Simulation summary

compound; symmetry; theory; computed min. direct gap [eV]
hexagonal NaSnP; P6_3mc; DFT-HSE06; 1.50